Calculated properties

Cu4AlGa2BS8 (space group C2) was studied in PBE0, where its calculated VBM–CBM gap equals 3.45 eV.
Within r²SCANh, Zn2Sc2S2Se3 (space group P-3m1) (at the lattice parameters of Zn2Al2S2Se3) is found to have a calculated minimum direct energy gap of 1.434 eV.
CaMnAlIn2 (space group P4/mmm) was studied in optB86b-vdW+U (remark: not the ground state; doubtful), where its volume per atom equals 22.9 Å³/atom.
Within r²SCAN, Mo3Si4Ge2 (space group C2) is found to have a ΔHf of -0.28 eV atom⁻¹.
Within r²SCAN, Co4N (space group Pm-3m) (under an applied pressure of 8 GPa) is found to have a reflectance (589 nm) of 55.46 %, a refractive index n (λ = 589 nm) of 2.492, an imaginary refractive index (589 nm) of 3.191, a refractive index n (λ = 193 nm) of 1.517 and an imaginary refractive index (193 nm) of 1.819.
Within r²SCAN+D3(BJ), Ta2WVS8 (space group Imm2) (under an applied pressure of 0.5 GPa) is found to have a unit-cell parameter a of 3.245 Å, a unit-cell edge length b of 24.17 Å, a length of lattice vector c of 5.626 Å, a ρ_calc of 6.423 g/cm^3, an average nearest-neighbor distance ⟨dNN⟩ of 2.412 Å and a shortest center-to-vertex distance in the W coordination polyhedron of 2.393 Å.
Within SevenNet-0 (machine-learned potential), Y2Zr2BiSb (space group I4mm) is found to have a volume per atom of 26.2 Å³/atom.
Al3P2As (space group Immm) was studied in HSE06 (remark: doubtful: it includes the strain energy of another functional's geometry), where its ΔHf equals -0.34 eV atom⁻¹.